First-principles data

1. purple plague (Fm-3m), bound F–vacancy pair, with the vacancy on the Au site,, F coordinated by 2 Al, vacancy formation energy included, F referenced to F₂ gas and removed Au to elemental Au: r2SCAN+rVV10 on rescaled r2SCAN geometries (remark: not checked against measurements) energy of solution ΔE_sol (ZPE not included) -0.87 eV, impurity solution energy after r2SCAN zero-point correction -0.85 eV
2. amorphous SiC:H with a hydrogen content of 42 at.% (simulation cell Si₄₀C₄₄H₆₀), one CH4 molecule, most stable site in a single supercell, center 2.35 Å from the nearest unperturbed host atom, shortest guest–host distance d(H–H) = 1.90 Å: rev-vdW-DF2 on r2SCAN+rVV10 geometries (remark: not checked against measurements; the glass is a bond-switching model) binding energy of the dissolved species in the host (free gas as zero, negative if bound) -0.10 eV